Calculated properties

compound	space group	system	method	remark	result
Y2AgZn3Ga4	P-4m2	substitutional In impurity at the Zn site (In_Zn) (4-fold site), 1 out of 12	DFT (LDA)	doubtful: it includes the strain energy of another functional's geometry	substitution energy 0.1 eV
Pd5CdP	P4/mmm	-	SCAN+rVV10	-	density of states within about 0.4 eV of the Fermi level 0.398 states/eV per atom
TiNbCN	I4_1md	substitutional Mo impurity at the Nb site (Mo_Nb), 1 out of 8	DFT (r2SCAN)	-	substitution energy 1.7 eV
GaAlNP	Pmn2_1	substitutional Mn impurity at the Al site (Mn_Al), 25% Mn substitution	mBEEF	-	calculated gap between filled and empty levels 0.000 eV
Pb2SeTe (110) surface	Pmn2_1	t_film = 12.6 Å	MS2	-	electron affinity 4.0 eV
BaZnGa (11-20) surface	P6_3/mmc	t_film = 4.4 Å	DFT (r2SCAN)	-	surface energy 0.7 J/m2
CaAg2S2 (10-11) surface	P-3m1	t_film = 9.5 Å	MS2	-	ionization energy 4.7 eV
Hf2Ta2C3	P-1	neutral Ta-on-Hf antisite defect (Ta_Hf), relative to the pure elements, supercell of 35 atoms	MACE-MPA-0 (machine-learned potential)	-	formation energy 0.7 eV
1T-HfSe2	-	free-standing 2D crystal, 1L	PBE0@PBE	-	electron affinity 4.3 eV
ScVO3	R-3	(10-11) surface, 8.5 Å film	DFT (r2SCAN)	-	largest spin moment on one atom 1.634 μB
K2HgTe2	Ibam	substitutional Sb impurity at the Te site (Sb_Te), 1 out of 12	hybrid DFT (HSE06)	-	substitution energy 1.7 eV
CaPtN	P4_2/mmc	neutral native N interstitial (N_i), relative to the pure elements, supercell of 24 atoms	OFR2	doubtful: it includes the strain energy of another functional's geometry	formation energy 1.7 eV